Simulation summary

Experiment gives unstrained Ba0.5Sr0.5Nb2O6 (alloy, P4bm) a smallest direct gap of 4.4 eV (photoelectrolysis quantum efficiency).
Q: What does DSH give for BaSrNb4O12 (P2/m) (+2.4% biaxial strain in the (100) plane, other dimensions held)?
A: The calculated smallest direct gap is 5.379 eV.

Q: What does r2SCAN give for RuNi₂Si₄ (#166)?
A: The crystal density is 5.898 g/cm³, the average nearest-neighbor distance is 2.329 Å, the cell parameter a is 3.579 Å, the c is 25.19 Å and the average Ru-site bond length (8 nearest neighbors) is 2.516 Å.